First-principles data

## Rh3W (#194)
r2SCAN + spin-orbit coupling results
remark: not checked against measurements
squared Drude plasma frequency (ħω_p)² along a: 18.0 eV²
squared Drude plasma frequency (ħω_p)² along c: 21.9 eV²

## aqueous Al(OH)2(H2O)-OAl(OH)2(H2O) + HBr reaction (Al–O cleavage, Al2O3 cluster model), extra explicit H2O: 3, etchant: 1 mol/L, preassociated, pathway: direct, no adduct
r2SCAN-D4/SMD//B3LYP-D4 results
remark: this method missed its lab check; the metal has fewer neighbors than in many solids, so may react far more easily than its film; the metal may hold too few waters; ωB97M-V's barriers on metals are below measured ones; forms with a further bridge, which can be much lower, were left out
Gibbs energy of activation at 25 °C taken as the largest increase from the reactants or any preceding minimum: 52.5 kJ/mol
log10(k_Eyring/s⁻¹) per bond at 25 °C with 1 mol/L pre-associated etchant: 3.6

## Al3V (#139), chlorine displaced off-center from the vanadium lattice site, D0_22 structure
RPBE + defect scattering theory results
remark: not checked against measurements; only the initial slope, as a whole at.% may add far less
Δρ0,avg/c in the dilute limit: 142 μΩ cm per at.%

## reaction Ru(dmbd)(CO)3(g) + 2 [Al(CH3)2Cl]2(g) → RuAl2(s) + 2 Al(CH3)Cl2(g) + dmbd(g) + 3 CO(g) + 6 CH3(g), dmbd: 2,3-dimethylbutadiene
r2SCAN+rVV10//rev-vdW-DF2 results
remark: this method missed its lab check, putting depositions too far uphill
E_elec(products) − E_elec(reactants): 13.76 eV
ΔG_rxn (200 °C, each gas at 1 bar): 6.63 eV
ΔG_rxn (300 °C, each gas at 1 bar): 5.33 eV
ΔG_rxn (400 °C, each gas at 1 bar): 4.04 eV

## the reaction Si(CH3)(OC(CH3)(CHC(CH3)(O)))* → acac* + SiCH3* on Ni(111), acac: acetylacetonate
rev-vdW-DF2 results
remark: not checked against measurements
ΔE_rxn (species adsorbed separately): 0.34 eV

## gas-phase reaction CH2CHNH2 → CH2CNH + H2
CCSD(T)//PBE0-D3(BJ) results
remark: not checked against measurements
molar enthalpy of reaction at 298 K: 131.6 kJ/mol

## rutile F2Mg, lanthanum replacing magnesium
DD-RSH-CAM results
remark: this charge state isn't settled
dNN(La–F) at q = -2: 2.31 angstrom
La displacement from the ideal lattice site, charge state -2: 0.39 angstrom
dNN(La–F) at q = -3: 2.39 angstrom
La displacement from the ideal lattice site, charge state -3: 0.53 angstrom

## the gas-phase abstraction SiH2Cl2 + SiH3 → SiH2Cl + SiH3Cl
PBE0-D3(BJ)//ωB97X-D3(BJ) results
remark: the same calculation in ωB97M-V missed its lab check on activation energies
activation enthalpy at 298 K relative to the separated reactants on the doublet surface: 55.1 kJ/mol

## Laves phase Cu3Mg2Si
DFT (r2SCAN) results
remark: not checked against measurements
ρ₀λ product along a (constant mean free path approximation): 20.6 ×10⁻¹⁶ Ω m²
resistivity–mean free path product for transport along c, constant-λ approximation: 9.29 ×10⁻¹⁶ Ω m²
product of bulk resistivity and electron mean free path, averaged over current directions, with constant mean free path: 14.7 ×10⁻¹⁶ Ω m²

## amorphous indium gallium zinc oxide with an atomic ratio of In:Ga:Zn = 3:1:1, Ga atom (bonded to 4 O; 3.53 Å from the defect) at an O vacancy (charge 0; the missing O was bonded to 3 In; nearest metals In at 1.9 Å, In at 1.9 Å, In at 2.0 Å, Ga at 3.5 Å and In at 3.8 Å)
LAK on r2SCAN geometries results
remark: such values missed their lab check; a learned potential made the glass
⁷¹Ga quadrupolar coupling constant C_Q: -21.0 MHz

## clean tungsten (110) surface, tetraisopropoxohafnium adsorbed on a full inhibitor layer of aniline (bound by aniline → C6H6N* + ½ H2; 2.0 per nm²), slab cell with a surface area of 1.48 nm²
rev-vdW-DF2//r2SCAN+rVV10 results
remark: not checked against measurements
adsorption energy of the intact molecule, negative when bound: -1.59 eV

## a-InZnO (In:Zn = 1:5), Zn atom (bonded to 4 O at 1.94 to 2.12 Å), melt-quench model no. 1, without defects
LAK on r2SCAN geometries results
remark: such values missed their lab check; a learned potential made the glass
⁶⁷Zn C_Q: 38.5 MHz